Simulation summary

With DFT (r2SCAN), we obtain for Cu4Ag (No. 59) a Cu 3d orbital occupancy per atom of 9.8, a band center ε_3d − EF of occupied Cu states of -2.94 eV, an Ag 4d orbital occupancy per atom of 9.9 and a band center ε_4d − EF of occupied Ag states of -5.01 eV.